DFT-LDA predicts that Sn in P63/mmc has a density of states within about 0.2 eV of the Fermi level of 0.029 states/eV per atom. GGA-PBEsol predicts that CoHfF6 in No. 225 (remark: doubtful: the run may have ended in a false, metastable or unconverged electronic or spin state) has a density of states within about 0.2 eV of the Fermi level of 0.949 states/eV per atom. GGA-PBE predicts that Hf2Ta3C5 in C2/m (on the lattice of Ti2Ta3C5) has a density of states within about 0.2 eV of the Fermi level of 0.253 states/eV per atom. DFT-LDA gives CaCuO2 in No. 123 a density of states within about 0.2 eV of the Fermi level of 0.184 states/eV per atom and a mean Fermi velocity of 6.503 10⁵ m/s. GGA-PBE gives a 2D slab of NaGaSSe (with the lattice vectors of InGaSSe) a density of states within about 0.2 eV of the Fermi level of 1.422 states/eV per atom. GGA-PBE predicts that MoFeGa in No. 107 (uniaxial strain ε = +1.2% along [001]) (remark: doubtful) has a density of states within about 0.2 eV of the Fermi level of 0.735 states/eV per atom and a mean Fermi velocity of 2.993 10⁵ m/s. GGA-PBEsol gives SnGe7 in No. 160 (under biaxial strain of +1.5% in the (0001) plane) a density of states within about 0.2 eV of the Fermi level of 0.056 states/eV per atom, an energy relative to the unstrained cell of 4.375 meV/atom and a mean in-plane stress, positive in tension of 2.015 GPa. revTPSS gives AlMoN2 in P-3m1 a density of states within about 0.2 eV of the Fermi level of 0.286 states/eV per atom and a mean Fermi velocity of 6.342 10⁵ m/s.